At the r²SCAN level, BaRh₂Sn₃ (space group Cmcm) shows a mean Bader charge (Ba) of 1.20 e, a mean Bader charge (Rh) of -0.80 e and a mean Bader charge (Sn) of 0.13 e.